{"compound": "gaseous TaOBr", "system": "name: bromooxotantalum", "method": "r²SCAN-D4//ωB97X-D3(BJ)", "remark": "not checked against measurements; a ground state's spin is unsure; lacks much of the ion's spin-orbit lowering", "adiabatic electron affinity [eV]": 1.77}
{"compound": "a-SiO2 with 4.1 F/nm²", "system": "ligand transfer F* + SiCl(CH3)3 → Cl* + SiF(CH3)3, which hands Cl to a top Si atom (originally bonded to 3 O and 1 F), surface area of 1.45 nm² per cell", "method": "transition-state theory on ωB97M-V//r²SCAN+rVV10", "remark": "r2SCAN+rVV10 missed its lab check on barriers; one patch of a glass that a learned potential made; the surface is metastable, as it has a lower form", "log10 of the rate per vacant site in s⁻¹ for barrier crossing from the gas phase, 1 Torr and 150 °C": -16.4, "log10 of the rate per vacant site in s⁻¹ for barrier crossing from the gas phase, 1 Torr and 250 °C": -13.2, "log10 of the rate per vacant site in s⁻¹ for barrier crossing from the gas phase, 1 Torr and 350 °C": -11.0, "log10 k_ads→TS (s⁻¹) at 150 °C, adsorbed state as reactant": -9.4, "log10 k_ads→TS (s⁻¹) at 250 °C, adsorbed state as reactant": -5.5, "log10 k_ads→TS (s⁻¹) at 350 °C, adsorbed state as reactant": -2.8}
{"compound": "diffusion of the pair of substitutional Ge and a vacancy on Al sites in bulk Al3Sc", "method": "RPBE", "remark": "the same calculation in r2SCAN missed its lab check", "migration activation energy [eV]": 1.05}
{"compound": "(2×1)-reconstructed Ge(100) surface with each dimer atom capped by a single H", "system": "etch step (*Ge)2(*GeH)Ge• + C2F6(g) → (*Ge)2(*GeH)GeF + CF3(CF2)(g) (the dangling bond taking F from C2F6), simulation cell of 1.28 nm²", "method": "RPBE//r²SCAN+rVV10", "remark": "r2SCAN+rVV10 missed its lab check on barriers; semilocal DFT tends to lower or remove radicals' barriers", "Ea (from the adsorbed state) [eV]": 1.06, "barrier height relative to the separated reactants [eV]": 1.24, "Ea,rev (from adsorbed products) [eV]": 0.66, "maximum energy increase from any state to any later state along the reaction path, counting desorption [eV]": 1.24}
{"compound": "clean (100) surface of NiO", "system": "etch step NF3(g) → F (on 1 Ni) + NF2 (on 1 Ni) (NF3 breaking its N-F bond), surface area of 1.38 nm² per cell", "method": "transition-state theory on rev-vdW-DF2//r²SCAN+rVV10", "remark": "not checked against measurements; a spin crossing wasn't calculated; no Hubbard U", "log10 of the rate per vacant site in s⁻¹ for barrier crossing from the gas phase, 1 Torr and 600 °C": 4.1}
{"compound": "a-InGaZnO (In:Ga:Zn = 2:1:3)", "system": "O atom (bonded to 4 Zn; 3.35 Å from the defect) at an O vacancy holding two H (charge +2; as one H on metal and a hydroxyl; the missing O was bonded to 2 In and 2 Zn; nearest metals In at 2.1 Å, In at 2.2 Å, Zn at 2.6 Å, Zn at 3.1 Å and Zn at 3.2 Å)", "method": "HSE06 on r²SCAN geometries", "remark": "such values missed their lab check; a learned potential made the glass", "¹⁷O quadrupolar coupling constant C_Q [MHz]": -2.49}
{"compound": "the reaction SiH3CH3* → CH3* + SiH3* on Si-terminated Mo3Si(110) precovered with 5.9 I per nm²", "system": "1.35 nm² cell", "method": "r²SCAN+rVV10//rev-vdW-DF2", "remark": "not checked against measurements; an adsorbed state may be short-lived", "reaction energy at infinite separation of the adsorbed species [eV]": 1.28}
{"compound": "OH/H-terminated AlN(10-10) (one OH on each surface Al, one H on each surface N)", "system": "band of the Al-O stretch of OH bonded to Al and Mo (one mode per cell) at the reacting site after the step O-H* + MoO2Cl2 → O-MoO2Cl* + HCl, in-plane cell area of 0.9 nm²", "method": "GGA-PBEsol", "remark": "not checked against measurements; the product may have lower forms; rough, from few k-points", "in-plane IR intensity per cell (x + y) [km/mol]": 50}
{"compound": "an In vacancy near the interface of Al2O3 on As-terminated In0.5Ga0.5As(001)", "system": "5.4 Å into the In0.5Ga0.5As from interface 2, the lower As-terminated (001) face of In0.5Ga0.5As against Al2O3, at a site bonded to 4 As", "method": "HSE06", "remark": "one site in one model", "M_tot (spin) for charge state 0 [μB]": 1, "d_min(As–As) across the vacancy, q = 0 [angstrom]": 3.47, "largest local magnetic moment by Hirshfeld analysis, on As, charge state 0 [μB]": 0.28}
{"compound": "Si(100)-(2×1), with one F on each dimer atom", "system": "C atom (bonded to 3 H and Al; C-Al 1.95 Å) of intact adsorbed AlMe3, coverage 0.85 per nm²", "method": "PBEsol ΔSCF on r²SCAN+rVV10 geometries", "remark": "its lab check passed, but had no case like this; at best metastable, as a reacted form is lower", "C 1s BE (vs. E_vac of the adsorbate-free surface, one-point calibration to experiment) [eV]": 288.52}
{"compound": "reaction MoH2(Cp)* → MoH2* + (Cp)* on Mo/Si-terminated tetragonal MoSi2(110)", "method": "rev-vdW-DF2", "transition-state Mo–C bond length for the bond being broken [angstrom]": 2.99, "imaginary frequency of the transition state (magnitude, rigid slab) [cm^-1]": 57, "q_ads(TS), net Bader charge [e]": -1.04, "zero-point energy contribution to the forward activation barrier [eV]": -0.07}
{"compound": "wurtzite gallium mononitride", "system": "vacancy–Cd complex (V_Ga–Cd_Ga), total spin moment of 0 μB in the 0 charge state and 1 μB in the -1 charge state, with a metastable structure in the -1 charge state", "method": "r²SCAN", "remark": "the same atoms are lower as another defect; a lower electronic state was found; such barriers missed their lab check, and real ones can be far lower", "classical electron capture barrier at charge 0 from the configuration coordinate diagram [eV]": 0.02, "Eb (Marcus), electron capture, q = 0 [eV]": 0.03, "hole capture barrier Eb (classical, CCD, initial charge state q = -1) [eV]": 0.17, "Marcus hole-capture barrier, q = -1 [eV]": 0.06}
{"compound": "Sr5Ti4O13 Ruddlesden–Popper phase, 2 Al_Ti + 1 V_O per 2 f.u.", "system": "lowest-energy configuration located, stress-free cell, space-group symmetry C2, ideal RP axes chosen with a ≤ b", "method": "r²SCAN+rVV10", "remark": "not checked against measurements; includes local shifts around the defects", "mean polar off-centring of titanium along the a axis [angstrom]": 0.000, "mean polar off-centring of titanium along the b axis [angstrom]": 0.000, "avg. Ti polar shift ∥ c [angstrom]": 0.033}
{"compound": "the reaction Co(CH2CHCH2)(CO)3* → Co(CH2CHCH)(CO)3* + H* on Co(0001)", "method": "RPBE//rev-vdW-DF2", "remark": "this method puts whole depositions too far uphill; a ligand is bound by another atom than usual", "reaction energy at infinite separation of the adsorbed species [eV]": -0.18}
{"compound": "non-crystalline In-Ga oxide of metal composition In:Ga = 3:1", "system": "hydroxyl's O at interstitial H (charge +1)", "method": "LAK with a full core hole on r²SCAN geometries", "remark": "such values missed their lab check; a learned potential made the glass; some sites aren't minima in HSE06; some sites include a lasting rearrangement of the glass", "average O K-edge XAS onset for the 3 atoms with 1 In and 1 Ga nearest neighbors (σ_abs = 0.25 Mb, 1 eV broadening, calibrated against the measured peak of ZnO) [eV]": 533.36, "center of gravity of the O K-edge absorption from 528 to 548 eV (mean of 33 sites, 1 eV broadening, energy scale calibrated to the measured ZnO peak) [eV]": 539.30, "O K-edge absorption centroid (528–548 eV, 1 eV broadening, calibrated to the measured ZnO peak, minimum over 33 sites) [eV]": 538.80, "highest of 33 site-resolved oxygen K-edge absorption centroids (taken from 528 to 548 eV, spectra broadened by 1 eV and calibrated to the experimental ZnO peak) [eV]": 540.31, "O K-edge NEXAFS centroid variability between sites (1 SD, n = 33) [eV]": 0.34, "O K-edge XAS centroid (528–548 eV, 1 eV broadening, calibrated to the measured ZnO peak), averaged over the 9 sites bonded to 2 In and 1 Ga [eV]": 539.50}
{"compound": "bare Ta(110)", "system": "Mo atom (in C5MoO5; bonded to 5 C, and to 2 Ta of the surface) of the adsorbed product of the step Mo(CO)6 → Mo(CO)5* + CO*, coverage 0.81 per nm²", "method": "r²SCAN+rVV10", "remark": "the product may have lower forms", "shortest Mo-C bond distance [angstrom]": 1.99, "longest Mo–C bond length [angstrom]": 2.29, "shortest adsorbate–surface Mo–Ta distance [angstrom]": 2.72, "maximum Mo–Ta bond distance to the substrate [angstrom]": 2.83, "Δz above the uppermost heavy atom of the adsorbate-free surface [angstrom]": 2.2}
{"compound": "4H-carborundum", "system": "Os atom occupying a Si lattice site, 4H polytype, charge -1, spin 1/2, on the hexagonal site of Si, about Cs symmetry, nucleus: C with 4 Si at 1.88 to 1.90 Å, 4.77 Å from the atom with the most spin", "method": "r²SCAN on HSE06 geometries", "remark": "in a test radical the isotropic part was over 25% off the all-electron value", "¹³C Fermi contact term a [MHz]": 17.7, "anisotropic ¹³C HFC A_aniso (A∥ = A_iso + 2A_aniso) [MHz]": 0.84}
{"compound": "a-InGaZnO (In:Ga:Zn = 4:1:1)", "system": "O atom (bonded to 4 In; 3.85 Å from the defect) at interstitial H (charge -1; as H on metal; nearest metals Ga at 1.6 Å, In at 2.8 Å, In at 3.1 Å, In at 3.3 Å and Ga at 3.3 Å)", "method": "r²SCAN", "remark": "such values missed their lab check; a learned potential made the glass; usually not the lowest form at this charge", "¹⁷O quadrupolar coupling constant C_Q [MHz]": 1.93, "asymmetry parameter η of the electric field gradient tensor": 0.78}
{"compound": "hydroxylated monoclinic HfO2(-111) surface bearing 2.3 terminal OH and 2.3 bridging OH per nm²", "system": "reaction O-H* + Si2H6 → O-SiH3* + SiH4 (first ligand exchange), in-plane supercell area of 1.31 nm²", "method": "RPBE//r²SCAN+rVV10", "remark": "not checked against measurements", "adsorption energy prior to reaction (negative values indicate binding) [eV]": 0.27, "E(separated products) − E(separated reactants) [eV]": -0.63, "net energy change from isolated reactants to isolated products at the most favorable site examined [eV]": -0.36, "reaction energy from isolated reactants to adsorbed products (before desorption) [eV]": -0.46, "desorption energy of the gas-phase product [eV]": -0.17}
{"compound": "β-Ga2O3", "space_group": "C2/m", "system": "Ca on Ga's site next to Ti on Ga's site, charge +1, spin 1/2, on the Ga site with 6 O at a mean 2.00 Å and the Ga site with 6 O at a mean 2.00 Å, about C1 symmetry, nucleus: Ga with 4 O at 1.80 to 1.91 Å, 1.91 Å from the atom with the most spin", "method": "r²SCAN on HSE06 geometries", "e²qQ/h for ⁶⁹Ga [MHz]": 32.5, "spin-up minus spin-down electron count in the atom's Voronoi cell [electrons]": -0.006}
{"compound": "diamond(111), with one H on each top C atom", "system": "ordered monolayer of the alkene C12H7F17 (C-H* + R-CH=CH2 → C-CH2CH2R*, R = 1H,1H,2H,2H-perfluorodecyl)", "method": "r²SCAN+rVV10 on rev-vdW-DF2 geometries", "remark": "not checked against measurements; a small difference, which magnifies errors", "grafting energy per additional molecule between grafting densities of 2.61 and 3.04 nm⁻² (negative = favourable) [eV]": -2.6, "grafting energy per additional molecule between grafting densities of 3.04 and 3.65 nm⁻² (negative = favourable) [eV]": -0.6}
{"compound": "AlCTa2", "space_group": "P6_3/mmc", "system": "Sb atom occupying a C lattice site", "method": "RPBE on r²SCAN geometries", "remark": "not checked against measurements", "Sb impurity formation energy, referenced to bulk Sb and diamond [eV]": 8.78}
{"compound": "scandium-doped o-HfO2 (Pbcn), dopant content 6.25% of cation sites, compensating oxygen-vacancy content 1.56% of oxygen sites", "system": "+3% biaxial strain relative to the polar phase's (111) plane, lowest-energy orientation for this phase, one Hf30Sc2O63 SQS cell", "method": "r²SCAN+rVV10", "remark": "not checked against measurements", "energy above the polar Pca2_1 film [meV per formula unit]": 42.5}
{"compound": "non-crystalline In-Zn oxide of metal composition In:Zn = 2:1", "system": "O atom (of a hydroxyl; neighbours In at 2.13 Å (which has 5 O), Zn at 2.25 Å (4 O), In at 2.28 Å (6 O); H at 1.018 Å; 1.02 Å from the defect) at interstitial H (charge +1; as a hydroxyl; nearest metals In at 2.5 Å, In at 2.6 Å, Zn at 2.7 Å, In at 2.8 Å and Zn at 2.9 Å)", "method": "r²SCAN", "remark": "such values missed their lab check; a learned potential made the glass; the sign means little, as η is near 1", "¹⁷O quadrupolar coupling constant C_Q [MHz]": 3.45, "asymmetry parameter η of the electric field gradient tensor": 0.80}
{"compound": "F-terminated α-Al2O3(0001) (10.2 F/nm²)", "system": "ligand transfer F* + HI → I* + HF, which hands I to a top Al atom (originally bonded to 2 O and 2 F), surface area of 1.37 nm² per cell", "method": "HSE06-D3(BJ)//r²SCAN+rVV10", "remark": "r2SCAN+rVV10 missed its lab check on barriers; a lower path may exist; the starting site has a lower form", "Ea from the adsorbed state [eV]": 0.43, "TS energy relative to separated reactants [eV]": 0.06, "reverse activation barrier relative to the adsorbed products [eV]": 0.12}
{"compound": "c-diindium trioxide", "system": "O–Ga complex (O_i–Ga_In), minimum-energy configuration at every charge state", "method": "r²SCAN", "remark": "the supercell may bias an open shell's anisotropy; not checked against measurements", "biaxial strain coefficient of the defect formation energy ((001) plane, tensile positive), lowest value over all orientations, charge state +1, Fermi energy at the valence-band edge [meV/%]": -31, "maximum dE_f/dε over defect orientations for biaxial tensile strain in the (001) plane, q = +1, EF at the VBM [meV/%]": 26, "strain derivative of the defect formation energy for uniaxial stress along [110] (tensile strain positive), charge state +1, EF at the VBM, minimum over defect orientations [meV/%]": -57, "upper limit over orientations of the formation energy vs. tensile strain slope, uniaxial stress along [110], charge +1, Fermi energy at the valence band edge [meV/%]": 36}
{"compound": "bare Si0.5Ge0.5(100), with buckled dimers (p(2×2))", "system": "N atom (bonded to 2 C and Si, and to Si of the surface) of intact adsorbed SiMe2(NMe2)2, coverage 0.82 per nm²", "method": "r²SCAN on r²SCAN+rVV10 geometries", "remark": "one random arrangement of the alloy; at best metastable, as a reacted form is lower", "Bader charge on N in the ground state [e]": -1.59, "Q_Bader of N (final state, incl. core-hole charge) [e]": -1.38, "extra electrons in the adsorbate's Bader volumes with the core hole relative to the ground state (overestimate of charge transfer)": 0.21}
{"compound": "Ru2Al3", "space_group": "I4/mmm", "system": "Re migration by the vacancy mechanism, on Ru's site, paired with a vacancy of Ru", "method": "RPBE on r²SCAN geometries", "remark": "not checked against measurements", "solute–vacancy binding enthalpy at 0 K (positive when the pair is bound) [eV]": 0.28}
{"compound": "rutile TiO2", "space_group": "P42/mnm", "system": "Co on Ti's site, net spin 2 μB at charge +1 and 1 μB at charge 0", "method": "DD-r²SCAN", "remark": "one charge is never the lowest (negative U); the same atoms are lower as another defect; depends on the cell's size; the host also self-traps holes; such values missed their lab check", "Franck-Condon photoionization energy for hole release from charge +1 [eV]": 1.64}
{"compound": "gas-phase protolysis NbCp(CO)4 + HCOOH → Nb(HCOO)(CO)4 + CpH", "method": "ωB97X-D3(BJ)", "distance between the Nb and C atoms of the reacting bond in the first reactant [angstrom]": 2.38, "Nb-C Mayer BO (reacting bond, reactant 1)": 1.92, "q(Nb) (Hirshfeld, reactant 1) [e]": 0.33, "length of the reacting H–O bond in the second reactant [angstrom]": 0.97, "Mayer bond order in reactant 2 of the H–O bond involved in the reaction": 0.95}
{"compound": "zinc-blende InAs", "space_group": "F-43m", "system": "Cd on In's site, charge -1, no free-carrier scattering", "method": "HSE06 (partly with r²SCAN force constants) + T-matrix and Boltzmann transport", "remark": "the same calculation in r2SCAN missed its lab check on dopants that give free carriers; the defect's scattering is probably a little low", "defect concentration for a 10% reduction in lattice thermal conductivity at 300 K [cm^-3]": 4.6e+19}
{"compound": "glassy CaMgSi2O6", "system": "reaction Mg-O + NH3 → Mg-NH2 + H-O of one molecule with one Mg-O bond, representative site with a 1.96 Å Mg–O bond, target Mg bound to 4 O, leaving O bound to 1 Si, 1 Mg and 1 Ca inclined at 104° and 127° to the bond", "method": "r²SCAN+rVV10", "remark": "this method missed its lab check on reaction energies; a learned potential made the glass; other bonds change too; the search is unsure in glasses with a metal; the attacked bond doesn't fully break", "Gibbs free energy of reaction at 25 °C with each gas at 1 bar [eV]": 1.94, "Gibbs free energy of reaction at 400 °C with each gas at 1 bar [eV]": 2.57, "Gibbs free energy of reaction at 900 °C with each gas at 1 bar [eV]": 3.35}